Relaxed structures from a DFT study of Cl on C's site at the C core of the basal 90° Shockley partial in SiC (P63mc)

They can include metastable forms and reference structures, such as a clean host or a free molecule. Learned potentials proposed many of the starting structures, and made any amorphous part.

The defect in the dipole's cell (C447ClSi448, charge -1), relaxed in r2SCAN:
896
Lattice="19.5304 -20.1947 -1.4829 17.7455 20.1947 1.5496 0 0 12.3107" pbc="T T T"
C 19.075 -17.97 0.009
Si 20.872 -17.343 0.027
C 15.68 -15.424 0.003
C 20.967 -15.449 0.031
Si 17.453 -14.801 0.016
Si 22.762 -14.823 0.044
C 17.495 -12.908 0.027
C 22.808 -12.919 0.048
Si 15.734 -12.275 0.02
Si 21.037 -12.286 0.041
C 10.43 -10.406 0.018
C 15.738 -10.398 0.027
C 21.052 -10.392 0.046
Si 13.966 -9.778 0.023
Si 19.274 -9.761 0.039
C 8.652 -7.936 0.016
C 13.951 -7.905 0.028
C 19.258 -7.867 0.046
Si 10.428 -7.34 0.023
Si 15.707 -7.261 0.036
C 10.426 -5.491 0.028
C 15.666 -5.382 0.043
C 31.804 -5.324 0.037
Si 6.92 -4.863 0.033
Si 12.171 -4.821 0.033
Si 28.179 -4.582 0.038
C 6.978 -2.978 0.025
C 12.132 -2.96 0.034
C 33.716 -2.817 0.019
C 28.168 -2.606 0.005
Si 10.379 -2.371 0.044
Si 5.282 -2.249 0.001
Si 31.952 -2.154 -0.006
C 10.298 -0.563 0.026
Si 13.519 0.264 0.05
Si 26.387 -12.322 0.058
C 26.399 -10.402 0.059
Si 24.62 -9.752 0.056
C 24.618 -7.835 0.063
C 29.97 -7.834 0.053
Si 21.029 -7.233 0.056
Si 26.401 -7.184 0.066
C 20.982 -5.343 0.068
C 26.387 -5.262 0.077
Si 17.412 -4.731 0.055
Si 22.749 -4.695 0.082
C 17.316 -2.841 0.065
C 22.64 -2.801 0.107
Si 15.523 -2.223 0.052
Si 20.816 -2.188 0.09
Si 26.232 -2.077 0.126
C 15.339 -0.338 0.054
C 20.608 -0.304 0.105
Si 18.805 0.321 0.077
Si 24.059 0.371 0.179
C 25.85 -0.221 0.292
Si 7.17 0.325 0.251
C 29.609 -0.197 1.31
Si 31.394 0.385 1.44
Si 18.223 -17.332 1.545
Si 14.827 -14.775 1.542
C 4.404 -2.873 1.537
C 30.988 -2.764 1.544
Si 2.674 -2.215 1.526
Si 29.202 -2.054 1.507
C 2.833 -0.318 1.512
C 34.843 -0.295 1.521
C 4.891 2.19 1.529
C 31.574 2.274 1.512
Si 33.345 2.882 1.534
Si 28.163 3.025 1.528
C 6.802 4.689 1.542
C 28.177 4.874 1.543
Si 29.945 5.455 1.545
C 8.633 7.208 1.546
C 12.205 9.768 1.545
Si 10.428 10.427 1.542
C 15.794 12.305 1.539
Si 17.577 12.928 1.543
Si 12.237 12.966 1.533
C 17.63 14.821 1.534
Si 14.087 15.479 1.521
Si 19.418 15.45 1.542
C 19.521 17.346 1.533
Si 17.777 17.992 1.518
C 23.639 -15.465 1.584
C 18.315 -15.441 1.556
Si 20.097 -14.81 1.569
C 14.854 -12.893 1.556
C 20.145 -12.912 1.577
C 25.481 -12.943 1.596
Si 13.09 -12.267 1.552
Si 18.379 -12.283 1.569
Si 23.707 -12.295 1.589
C 13.089 -10.403 1.56
C 18.39 -10.396 1.575
C 23.724 -10.39 1.593
Si 11.315 -9.796 1.559
Si 16.616 -9.766 1.569
Si 21.943 -9.756 1.587
Si 27.291 -9.755 1.599
C 11.308 -7.936 1.561
C 16.598 -7.879 1.575
C 21.933 -7.853 1.594
C 27.296 -7.825 1.603
Si 7.773 -7.335 1.558
Si 13.066 -7.298 1.567
Si 18.361 -7.245 1.584
Si 23.711 -7.213 1.603
Si 29.078 -7.179 1.591
C 7.785 -5.48 1.557
C 13.042 -5.435 1.573
C 18.314 -5.36 1.594
C 23.674 -5.314 1.617
C 29.09 -5.243 1.58
Si 9.552 -4.875 1.564
Si 14.775 -4.755 1.581
Si 20.07 -4.716 1.608
Si 30.917 -4.666 1.573
Si 25.451 -4.649 1.626
C 9.562 -3.039 1.562
C 14.696 -2.869 1.587
C 19.963 -2.824 1.624
Si 7.871 -2.338 1.566
Si 12.913 -2.263 1.579
Si 18.158 -2.204 1.608
Si 34.645 -2.189 1.555
C 7.964 -0.524 1.551
C 12.71 -0.382 1.583
C 17.972 -0.318 1.612
Si 10.808 0.177 1.572
Si 4.631 0.296 1.553
Si 16.163 0.304 1.595
Si 36.639 0.332 1.552
C 10.524 2.081 1.56
C 15.962 2.199 1.584
C 21.262 2.231 1.619
C 26.429 2.394 1.633
Si 6.741 2.794 1.566
Si 12.32 2.755 1.569
Si 17.717 2.836 1.595
Si 22.995 2.881 1.63
C 12.244 4.664 1.562
C 17.626 4.727 1.585
C 22.928 4.766 1.602
Si 8.626 5.27 1.551
Si 14.026 5.323 1.569
Si 19.387 5.367 1.591
Si 24.667 5.439 1.592
C 13.994 7.234 1.562
C 19.345 7.261 1.577
C 24.647 7.31 1.577
C 29.953 7.324 1.56
Si 12.203 7.85 1.554
Si 17.561 7.878 1.57
Si 22.873 7.903 1.579
Si 28.181 7.931 1.561
C 17.55 9.77 1.558
C 22.859 9.776 1.569
Si 15.774 10.402 1.55
Si 21.089 10.401 1.564
Si 26.4 10.394 1.569
C 21.096 12.287 1.554
Si 22.868 12.892 1.56
C 22.896 14.768 1.555
C 25.362 -2.748 1.661
Si 23.502 -2.158 1.652
C 23.237 -0.279 1.702
Si 21.44 0.339 1.651
Si 26.625 0.548 1.875
Si 28.824 0.551 2.812
C 32.215 -0.265 2.994
C 2.203 2.215 3.05
C 29.002 2.398 3.047
C 19.075 -17.97 3.086
Si 20.872 -17.343 3.102
C 15.68 -15.424 3.081
C 20.967 -15.448 3.109
Si 17.453 -14.801 3.094
Si 22.761 -14.823 3.12
C 17.495 -12.908 3.105
C 22.807 -12.919 3.126
Si 15.734 -12.275 3.098
Si 21.037 -12.286 3.118
Si 26.387 -12.319 3.136
C 10.431 -10.408 3.096
C 15.738 -10.398 3.105
C 21.052 -10.392 3.123
C 26.399 -10.401 3.136
Si 13.966 -9.778 3.101
Si 19.274 -9.761 3.117
Si 24.62 -9.751 3.134
C 8.653 -7.94 3.095
C 13.951 -7.905 3.106
C 19.258 -7.867 3.123
C 24.618 -7.835 3.141
C 29.97 -7.833 3.131
Si 10.425 -7.335 3.099
Si 15.706 -7.26 3.113
Si 21.029 -7.233 3.134
Si 26.401 -7.184 3.144
C 10.42 -5.488 3.099
C 15.666 -5.382 3.12
C 20.982 -5.343 3.146
C 31.804 -5.324 3.115
Si 6.933 -4.828 3.094
Si 12.161 -4.816 3.109
Si 17.412 -4.73 3.132
Si 28.179 -4.582 3.116
C 6.994 -2.971 3.085
C 12.123 -2.952 3.112
C 17.314 -2.84 3.142
C 33.716 -2.817 3.096
C 28.168 -2.606 3.082
Si 10.36 -2.372 3.109
Si 5.307 -2.239 3.08
Si 15.521 -2.221 3.129
Si 31.952 -2.154 3.072
C 10.246 -0.558 3.111
C 5.478 -0.347 3.068
C 15.336 -0.336 3.13
Si 7.384 0.209 3.097
Si 2.003 0.322 3.052
Si 13.509 0.265 3.12
Si 34.008 0.348 3.051
C 7.651 2.116 3.079
C 13.27 2.165 3.11
C 18.624 2.215 3.139
C 34.185 2.238 3.074
Si 9.55 2.654 3.095
Si 4.022 2.831 3.069
Si 15.036 2.811 3.119
Si 30.759 2.946 3.056
C 9.524 4.609 3.09
C 14.947 4.708 3.112
C 20.286 4.741 3.134
C 25.548 4.839 3.133
C 30.807 4.819 3.081
Si 5.917 5.337 3.081
Si 11.32 5.279 3.098
Si 16.717 5.35 3.119
Si 22.037 5.387 3.136
Si 27.301 5.474 3.092
C 11.31 7.209 3.093
C 16.676 7.251 3.109
C 22.001 7.274 3.12
C 27.296 7.334 3.099
Si 9.529 7.852 3.086
Si 14.886 7.866 3.1
Si 20.223 7.887 3.115
Si 25.523 7.923 3.113
C 9.535 9.779 3.081
C 14.881 9.767 3.09
C 20.208 9.771 3.104
C 25.514 9.784 3.109
Si 13.102 10.407 3.084
Si 18.437 10.403 3.096
Si 23.74 10.397 3.108
C 13.121 12.321 3.074
C 18.453 12.298 3.085
C 23.742 12.27 3.1
Si 14.913 12.938 3.075
Si 20.229 12.92 3.091
C 14.963 14.835 3.064
C 20.275 14.808 3.083
Si 22.055 15.428 3.096
Si 16.763 15.46 3.07
C 16.868 17.358 3.057
C 26.387 -5.261 3.155
Si 22.749 -4.695 3.16
C 22.641 -2.801 3.185
Si 20.817 -2.188 3.167
Si 26.232 -2.077 3.204
C 20.608 -0.304 3.183
Si 18.806 0.322 3.154
C 23.873 2.263 3.176
Si 20.37 2.854 3.152
Si 25.572 2.976 3.169
Si 24.059 0.371 3.257
C 25.85 -0.221 3.37
C 29.609 -0.197 4.388
Si 31.394 0.385 4.518
Si 18.223 -17.332 4.622
C 18.315 -15.441 4.633
Si 14.827 -14.775 4.62
Si 20.097 -14.81 4.646
C 14.854 -12.893 4.634
Si 13.09 -12.267 4.629
Si 18.379 -12.283 4.646
C 13.088 -10.403 4.637
Si 11.315 -9.795 4.635
Si 16.616 -9.765 4.646
C 11.307 -7.934 4.637
Si 7.772 -7.33 4.631
Si 13.065 -7.296 4.643
C 7.784 -5.479 4.628
C 13.039 -5.433 4.648
Si 9.55 -4.877 4.637
C 9.563 -3.046 4.639
C 4.405 -2.874 4.612
C 30.988 -2.764 4.621
Si 7.871 -2.34 4.624
Si 2.681 -2.212 4.6
Si 34.646 -2.189 4.633
Si 29.202 -2.054 4.584
C 7.987 -0.525 4.612
C 2.843 -0.316 4.588
C 34.843 -0.295 4.598
Si 10.806 0.181 4.643
Si 4.665 0.293 4.602
Si 36.639 0.332 4.629
C 10.526 2.085 4.635
C 4.898 2.19 4.603
C 31.574 2.274 4.59
Si 6.757 2.765 4.614
Si 12.319 2.756 4.644
Si 33.345 2.882 4.612
Si 28.163 3.025 4.606
C 6.805 4.68 4.616
C 12.246 4.666 4.639
C 28.177 4.873 4.621
Si 8.624 5.27 4.626
Si 14.026 5.323 4.647
Si 29.945 5.455 4.623
C 8.633 7.21 4.624
C 13.995 7.234 4.639
C 29.953 7.324 4.638
Si 12.203 7.851 4.631
Si 17.561 7.878 4.647
Si 28.181 7.93 4.639
C 12.205 9.769 4.624
C 17.55 9.77 4.636
C 22.859 9.775 4.647
Si 10.428 10.428 4.62
Si 15.774 10.402 4.628
Si 21.09 10.402 4.641
Si 26.401 10.393 4.648
C 15.794 12.305 4.617
C 21.098 12.288 4.631
Si 17.577 12.928 4.621
Si 22.871 12.898 4.637
Si 12.237 12.966 4.611
C 17.63 14.82 4.612
C 22.903 14.772 4.631
Si 14.087 15.479 4.599
Si 19.419 15.45 4.62
C 19.522 17.346 4.612
Si 17.78 17.993 4.596
C 17.949 19.889 4.578
C 23.639 -15.465 4.659
C 20.145 -12.912 4.654
C 25.481 -12.943 4.672
Si 23.707 -12.295 4.666
C 18.39 -10.396 4.653
C 23.724 -10.39 4.67
Si 21.943 -9.756 4.665
Si 27.291 -9.755 4.677
C 16.598 -7.879 4.652
C 21.933 -7.853 4.672
C 27.296 -7.825 4.68
Si 18.361 -7.245 4.662
Si 23.711 -7.213 4.681
Si 29.078 -7.179 4.669
C 18.314 -5.36 4.671
C 23.674 -5.314 4.695
C 29.09 -5.243 4.658
Si 14.772 -4.754 4.658
Si 20.07 -4.716 4.685
Si 30.917 -4.666 4.65
Si 25.451 -4.649 4.703
C 14.694 -2.868 4.664
C 19.963 -2.824 4.701
C 25.362 -2.748 4.739
Si 12.909 -2.26 4.653
Si 18.158 -2.203 4.684
Si 23.502 -2.158 4.73
C 12.706 -0.38 4.654
C 17.972 -0.318 4.689
Si 16.162 0.305 4.67
Si 21.441 0.339 4.729
C 15.962 2.2 4.662
C 21.262 2.231 4.697
C 26.429 2.394 4.711
Si 17.717 2.836 4.673
Si 22.995 2.881 4.708
C 17.626 4.727 4.662
C 22.928 4.766 4.679
Si 19.387 5.367 4.668
Si 24.667 5.439 4.67
C 19.345 7.261 4.655
C 24.647 7.309 4.655
Si 22.873 7.902 4.657
C 23.237 -0.279 4.78
Si 26.625 0.548 4.953
Si 28.824 0.551 5.89
Si 5.308 -2.239 6.146
Si 31.952 -2.154 6.149
C 5.479 -0.347 6.139
C 32.215 -0.265 6.072
Si 7.386 0.209 6.128
Si 2.003 0.322 6.119
Si 34.008 0.348 6.129
C 2.204 2.215 6.125
C 29.002 2.397 6.125
Si 4.022 2.832 6.132
Si 30.759 2.946 6.134
Si 5.917 5.337 6.147
C 14.963 14.835 6.141
Si 16.763 15.461 6.147
C 16.868 17.358 6.135
C 19.075 -17.97 6.163
Si 20.872 -17.343 6.177
C 15.68 -15.424 6.158
C 20.967 -15.449 6.186
Si 17.453 -14.801 6.171
Si 22.762 -14.823 6.195
C 17.495 -12.908 6.182
C 22.808 -12.919 6.203
Si 15.734 -12.275 6.175
Si 21.037 -12.286 6.196
Si 26.387 -12.321 6.213
C 10.431 -10.408 6.173
C 15.738 -10.399 6.183
C 21.052 -10.392 6.201
C 26.399 -10.402 6.214
Si 13.966 -9.778 6.178
Si 19.274 -9.761 6.194
Si 24.62 -9.752 6.212
C 8.653 -7.94 6.171
C 13.951 -7.905 6.182
C 19.258 -7.867 6.201
C 24.618 -7.835 6.219
C 29.97 -7.834 6.209
Si 10.425 -7.335 6.175
Si 15.706 -7.26 6.19
Si 21.029 -7.233 6.211
Si 26.401 -7.184 6.222
C 10.42 -5.488 6.177
C 15.666 -5.382 6.196
C 20.982 -5.343 6.223
C 26.387 -5.262 6.233
C 31.804 -5.324 6.193
Si 6.933 -4.828 6.159
Si 12.162 -4.816 6.184
Si 17.412 -4.73 6.209
Si 22.749 -4.695 6.237
Si 28.179 -4.582 6.194
C 6.995 -2.97 6.162
C 12.124 -2.953 6.19
C 17.315 -2.84 6.219
C 33.716 -2.817 6.174
C 28.168 -2.606 6.16
Si 10.361 -2.373 6.173
Si 15.521 -2.221 6.204
Si 20.817 -2.188 6.245
C 10.252 -0.559 6.178
C 15.337 -0.336 6.205
Si 13.51 0.265 6.189
Si 18.806 0.322 6.231
C 7.651 2.116 6.153
C 13.271 2.165 6.186
C 18.624 2.215 6.217
C 34.185 2.238 6.152
Si 9.55 2.654 6.166
Si 15.036 2.812 6.196
Si 20.369 2.854 6.229
Si 25.571 2.976 6.246
C 9.524 4.61 6.167
C 14.947 4.708 6.19
C 20.286 4.741 6.212
C 25.548 4.838 6.21
C 30.807 4.819 6.159
Si 11.32 5.279 6.174
Si 16.717 5.351 6.197
Si 22.037 5.387 6.214
Si 27.301 5.474 6.169
C 11.31 7.209 6.17
C 16.676 7.251 6.187
C 22.001 7.274 6.198
C 27.296 7.334 6.177
Si 9.529 7.852 6.163
Si 14.886 7.866 6.178
Si 20.223 7.887 6.193
Si 25.522 7.923 6.19
C 9.535 9.779 6.159
C 14.881 9.767 6.168
C 20.209 9.771 6.181
C 25.514 9.783 6.187
Si 13.102 10.407 6.162
Si 18.437 10.403 6.174
Si 23.741 10.398 6.185
C 13.121 12.321 6.152
C 18.453 12.298 6.162
C 23.742 12.27 6.177
Si 14.913 12.938 6.153
Si 20.23 12.921 6.168
C 20.277 14.807 6.16
Si 22.059 15.431 6.167
C 22.641 -2.801 6.263
Si 26.232 -2.077 6.282
C 20.608 -0.304 6.26
Si 24.059 0.371 6.335
C 23.873 2.263 6.254
C 25.85 -0.221 6.448
C 29.609 -0.197 7.465
Si 4.633 0.296 7.649
Si 31.394 0.385 7.595
Si 18.223 -17.332 7.7
C 23.638 -15.465 7.737
C 18.316 -15.441 7.711
Si 14.827 -14.775 7.698
Si 20.098 -14.81 7.723
C 14.854 -12.893 7.711
C 20.146 -12.913 7.732
Si 13.09 -12.267 7.707
Si 18.379 -12.283 7.724
Si 23.707 -12.296 7.744
C 13.089 -10.403 7.715
C 18.39 -10.396 7.73
C 23.725 -10.391 7.748
Si 11.315 -9.796 7.712
Si 16.616 -9.766 7.724
Si 21.943 -9.756 7.743
C 11.308 -7.936 7.713
C 16.598 -7.879 7.729
C 21.933 -7.854 7.75
Si 7.773 -7.335 7.705
Si 13.066 -7.298 7.719
Si 18.361 -7.245 7.739
Si 29.078 -7.179 7.747
C 7.785 -5.48 7.7
C 13.042 -5.435 7.723
C 18.314 -5.36 7.748
C 29.09 -5.243 7.735
Si 9.552 -4.876 7.71
Si 14.775 -4.756 7.734
Si 30.917 -4.666 7.728
C 9.562 -3.04 7.715
C 4.404 -2.872 7.688
C 14.697 -2.869 7.741
C 30.988 -2.764 7.699
Si 7.872 -2.337 7.683
Si 12.914 -2.263 7.726
Si 2.675 -2.215 7.675
Si 34.645 -2.189 7.71
Si 29.202 -2.054 7.662
C 7.969 -0.523 7.673
C 12.714 -0.382 7.725
C 2.834 -0.318 7.665
C 34.843 -0.294 7.676
Si 10.813 0.178 7.715
Si 16.164 0.304 7.745
Si 36.639 0.332 7.705
C 10.525 2.081 7.709
C 4.891 2.19 7.676
C 15.962 2.199 7.739
C 31.574 2.274 7.667
Si 6.742 2.795 7.661
Si 12.321 2.756 7.72
Si 33.345 2.882 7.69
Si 28.163 3.025 7.684
C 6.802 4.689 7.69
C 12.245 4.664 7.717
C 17.626 4.727 7.74
C 28.177 4.873 7.699
Si 8.626 5.27 7.7
Si 14.026 5.323 7.724
Si 19.387 5.367 7.746
Si 24.667 5.439 7.748
Si 29.945 5.455 7.701
C 8.633 7.209 7.702
C 13.994 7.234 7.717
C 19.345 7.261 7.733
C 24.647 7.309 7.733
C 29.953 7.324 7.716
Si 12.203 7.85 7.709
Si 17.561 7.878 7.725
Si 22.873 7.902 7.734
Si 28.181 7.93 7.716
C 12.205 9.768 7.702
C 17.55 9.77 7.714
C 22.859 9.775 7.724
Si 10.428 10.427 7.698
Si 15.774 10.402 7.706
Si 21.09 10.402 7.719
Si 26.401 10.393 7.724
C 15.794 12.305 7.694
C 21.098 12.288 7.709
Si 17.577 12.928 7.698
Si 22.871 12.898 7.712
Si 12.237 12.966 7.688
C 17.63 14.821 7.689
C 22.903 14.772 7.708
Si 14.087 15.479 7.676
Si 19.419 15.45 7.694
C 19.522 17.346 7.687
Si 17.78 17.993 7.673
C 17.949 19.889 7.655
C 25.481 -12.945 7.751
Si 27.291 -9.755 7.754
C 27.296 -7.826 7.758
Si 23.711 -7.213 7.759
C 23.674 -5.314 7.773
Si 20.07 -4.716 7.763
Si 25.451 -4.649 7.781
C 19.963 -2.824 7.779
C 25.362 -2.749 7.816
Si 18.158 -2.204 7.761
Si 23.502 -2.158 7.808
C 17.972 -0.318 7.766
Si 21.44 0.339 7.807
C 21.262 2.231 7.774
C 26.429 2.394 7.788
Si 17.717 2.836 7.751
Si 22.995 2.881 7.785
C 22.928 4.766 7.757
C 23.237 -0.279 7.858
Si 26.625 0.548 8.031
Si 7.175 0.326 8.973
Si 28.824 0.551 8.968
C 32.215 -0.265 9.15
C 19.075 -17.971 9.241
C 15.68 -15.424 9.236
Si 17.453 -14.801 9.249
C 8.652 -7.936 9.249
C 10.426 -5.491 9.249
Si 6.921 -4.862 9.22
C 6.98 -2.976 9.223
C 28.168 -2.606 9.238
Si 10.381 -2.373 9.237
Si 5.283 -2.249 9.224
Si 31.952 -2.154 9.227
C 5.444 -0.342 9.225
Si 1.999 0.323 9.199
Si 34.008 0.348 9.206
C 7.619 2.125 9.225
C 2.201 2.215 9.203
C 34.186 2.238 9.229
C 29.002 2.398 9.203
Si 9.56 2.648 9.239
Si 4.016 2.835 9.211
Si 30.759 2.946 9.212
C 9.519 4.6 9.245
C 30.807 4.819 9.236
Si 5.916 5.335 9.229
Si 27.301 5.474 9.247
C 11.308 7.206 9.248
Si 9.528 7.851 9.241
C 9.535 9.778 9.237
C 14.881 9.767 9.246
Si 13.102 10.406 9.239
C 13.121 12.321 9.229
C 18.453 12.299 9.24
Si 14.913 12.938 9.23
Si 20.229 12.92 9.244
C 14.963 14.835 9.219
C 20.276 14.808 9.237
Si 22.055 15.428 9.238
Si 16.763 15.46 9.224
C 16.868 17.358 9.212
Si 20.871 -17.343 9.258
C 20.967 -15.449 9.264
Si 22.761 -14.824 9.275
C 17.495 -12.908 9.26
C 22.808 -12.92 9.281
Si 15.734 -12.275 9.253
Si 21.037 -12.286 9.274
Si 26.387 -12.322 9.291
C 10.43 -10.406 9.251
C 15.738 -10.398 9.26
C 21.052 -10.392 9.279
C 26.399 -10.403 9.292
Si 13.966 -9.778 9.255
Si 19.274 -9.761 9.272
Si 24.62 -9.752 9.289
C 13.951 -7.905 9.259
C 19.258 -7.867 9.278
C 24.618 -7.835 9.296
C 29.97 -7.834 9.286
Si 10.428 -7.341 9.25
Si 15.707 -7.261 9.268
Si 21.029 -7.233 9.289
Si 26.401 -7.184 9.299
C 15.666 -5.382 9.274
C 20.982 -5.343 9.301
C 26.387 -5.262 9.311
C 31.804 -5.324 9.27
Si 12.171 -4.822 9.261
Si 17.412 -4.731 9.287
Si 22.749 -4.696 9.315
Si 28.179 -4.582 9.271
C 12.134 -2.96 9.267
C 17.316 -2.841 9.297
C 22.64 -2.802 9.341
C 33.716 -2.817 9.252
Si 15.523 -2.223 9.281
Si 20.816 -2.188 9.323
C 10.308 -0.565 9.26
C 15.34 -0.338 9.282
C 20.608 -0.304 9.338
Si 13.52 0.264 9.261
Si 18.805 0.321 9.309
C 13.27 2.163 9.264
C 18.624 2.215 9.295
C 23.873 2.263 9.332
Si 15.037 2.812 9.274
Si 20.369 2.853 9.307
Si 25.572 2.977 9.324
C 14.947 4.707 9.267
C 20.286 4.741 9.289
C 25.548 4.839 9.288
Si 11.319 5.276 9.252
Si 16.717 5.35 9.274
Si 22.037 5.387 9.292
C 16.676 7.251 9.264
C 22.001 7.274 9.276
C 27.296 7.334 9.254
Si 14.886 7.866 9.256
Si 20.223 7.887 9.27
Si 25.523 7.923 9.268
C 20.208 9.771 9.259
C 25.514 9.784 9.265
Si 18.437 10.403 9.251
Si 23.74 10.397 9.261
C 23.742 12.27 9.254
Si 26.232 -2.077 9.359
Si 24.059 0.371 9.412
C 25.849 -0.221 9.526
C 29.609 -0.197 10.543
Si 29.202 -2.054 10.74
C 2.833 -0.316 10.744
Si 31.394 0.385 10.673
C 31.574 2.274 10.745
C 17.948 19.889 10.732
Si 18.223 -17.332 10.778
C 23.637 -15.465 10.817
C 18.316 -15.441 10.789
Si 14.827 -14.775 10.775
Si 20.098 -14.811 10.802
C 14.854 -12.893 10.789
C 20.146 -12.913 10.81
C 25.481 -12.945 10.828
Si 13.09 -12.267 10.785
Si 18.379 -12.283 10.802
Si 23.707 -12.296 10.822
C 13.089 -10.403 10.792
C 18.39 -10.396 10.808
C 23.725 -10.391 10.826
Si 11.315 -9.796 10.791
Si 16.616 -9.766 10.802
Si 21.943 -9.756 10.82
Si 27.291 -9.755 10.832
C 11.307 -7.935 10.793
C 16.597 -7.879 10.807
C 21.933 -7.854 10.827
C 27.296 -7.826 10.836
Si 7.773 -7.333 10.787
Si 13.067 -7.299 10.799
Si 18.361 -7.245 10.817
Si 23.711 -7.213 10.836
Si 29.078 -7.179 10.824
C 7.786 -5.462 10.784
C 13.043 -5.436 10.803
C 18.313 -5.36 10.827
C 29.09 -5.243 10.813
Si 9.58 -4.907 10.792
Si 14.777 -4.758 10.813
Si 20.07 -4.716 10.84
Si 30.917 -4.666 10.806
C 9.59 -3.054 10.794
C 4.401 -2.869 10.767
C 14.701 -2.871 10.819
C 30.988 -2.764 10.777
Si 7.848 -2.7 10.781
Si 12.921 -2.273 10.808
Si 2.669 -2.213 10.755
Si 18.158 -2.204 10.84
Si 34.645 -2.189 10.788
Cl 8.125 -0.449 10.771
C 12.744 -0.387 10.809
C 17.971 -0.319 10.844
C 34.843 -0.295 10.754
Si 10.9 0.179 10.8
Si 4.624 0.314 10.757
Si 16.162 0.304 10.826
Si 36.638 0.332 10.784
C 10.526 2.075 10.79
C 4.881 2.194 10.758
C 15.962 2.199 10.817
Si 6.722 2.778 10.769
Si 12.324 2.76 10.8
Si 17.717 2.836 10.828
Si 33.346 2.882 10.767
Si 28.163 3.025 10.761
C 6.8 4.677 10.771
C 12.244 4.665 10.795
C 17.626 4.727 10.818
C 22.928 4.766 10.835
C 28.177 4.874 10.776
Si 8.623 5.264 10.781
Si 14.027 5.324 10.802
Si 19.387 5.367 10.824
Si 24.667 5.439 10.825
Si 29.945 5.456 10.778
C 8.632 7.205 10.779
C 13.994 7.234 10.795
C 19.345 7.26 10.81
C 24.647 7.31 10.81
C 29.953 7.324 10.793
Si 12.202 7.849 10.787
Si 17.561 7.878 10.803
Si 22.873 7.903 10.812
Si 28.181 7.931 10.794
C 12.204 9.767 10.779
C 17.55 9.77 10.791
C 22.859 9.776 10.802
Si 10.428 10.427 10.775
Si 15.774 10.402 10.783
Si 21.089 10.401 10.797
Si 26.4 10.394 10.802
C 15.794 12.305 10.772
C 21.097 12.287 10.787
Si 17.577 12.928 10.776
Si 22.868 12.892 10.79
Si 12.237 12.966 10.766
C 17.63 14.821 10.767
C 22.896 14.769 10.784
Si 14.087 15.479 10.754
Si 19.418 15.45 10.773
C 19.521 17.347 10.765
Si 17.778 17.992 10.75
C 23.674 -5.314 10.85
Si 25.451 -4.649 10.859
C 19.963 -2.824 10.857
C 25.362 -2.749 10.894
Si 23.502 -2.158 10.886
C 23.237 -0.279 10.936
Si 21.44 0.339 10.884
C 21.262 2.231 10.852
C 26.429 2.394 10.866
Si 22.995 2.881 10.863
Si 26.625 0.548 11.108
Si 28.824 0.551 12.045
C 32.215 -0.265 12.227
C 5.442 -0.343 12.293
Si 1.998 0.323 12.282
Si 34.008 0.348 12.284
C 7.618 2.124 12.317
C 2.201 2.215 12.283
C 13.27 2.163 12.343
C 34.186 2.238 12.307
C 29.002 2.398 12.28
Si 9.56 2.647 12.333
Si 4.016 2.835 12.301
Si 30.759 2.946 12.289
C 9.519 4.6 12.323
C 14.947 4.707 12.345
C 30.807 4.819 12.314
Si 5.916 5.335 12.31
Si 11.319 5.276 12.332
Si 27.301 5.474 12.325
C 11.308 7.206 12.326
C 16.676 7.251 12.342
C 27.296 7.335 12.332
Si 9.528 7.851 12.319
Si 14.886 7.866 12.334
Si 20.223 7.886 12.348
Si 25.522 7.923 12.346
C 9.535 9.778 12.314
C 14.881 9.767 12.323
C 20.208 9.771 12.336
C 25.514 9.785 12.342
Si 13.102 10.406 12.317
Si 18.437 10.403 12.329
Si 23.741 10.397 12.34
C 13.121 12.321 12.307
C 18.453 12.299 12.318
C 23.742 12.274 12.332
Si 14.913 12.938 12.308
Si 20.228 12.919 12.323
C 14.963 14.835 12.297
C 20.276 14.808 12.316
Si 22.055 15.426 12.322
Si 16.763 15.461 12.302
C 16.868 17.358 12.29
C 18.624 2.215 12.372
C 23.873 2.263 12.409
Si 15.037 2.811 12.352
Si 20.369 2.853 12.385
Si 25.572 2.977 12.402
C 20.286 4.741 12.367
C 25.548 4.839 12.366
Si 16.717 5.35 12.352
Si 22.037 5.387 12.369
C 22.001 7.274 12.353
C 17.948 19.889 13.811
